{"formula": "tetragonal Cu2BaO2", "sg": "I41/amd", "xc": "r2SCAN meta-GGA", "bulk modulus [GPa]": 76}